Calculated properties

When CH3C(CH3)CHC(CH3)CH3 adsorbed on Ru(10-11) is calculated with RPBE//rev-vdW-DF2 (remark: the same calculation in rev-vdW-DF2 missed its lab check), the E$_{form}$ using CH$_{4}$ gas and H$_{2}$ gas as references is 6.83 eV. When Mo(C$_{6}$H$_{6}$)(CO) adsorbed on Mo(110) already carrying 8.0 O adatoms per square nanometre (cell cross-section 1.12 nm^2) is calculated with RPBE//rev-vdW-DF2 (remark: the same calculation in rev-vdW-DF2 missed its lab check on clean surfaces; the layer rearranges into a higher form than its reference, and a lower one may exist), the ΔE$_{f}$ [Mo(s), CH$_{4}$(g), H$_{2}$O(g), H$_{2}$(g) reference] is 8.98 eV. We ran HISS on substitutional F at the O site in amorphous InGaZnO$_{4}$ quenched at 3 K/ps (nearest neighbors of the original O atom: Ga (1.85 Å), Zn (1.97 Å), Zn (2.14 Å), In (2.21 Å), E$_{F}$ = E$_{C}$, vs. ½F$_{2}$ and ½O$_{2}$) (remark: a learned potential made the glass; not checked against measurements; one site in one model; includes a lasting rearrangement of the glass) and found that its formation energy in charge state -1 is 0.64 eV.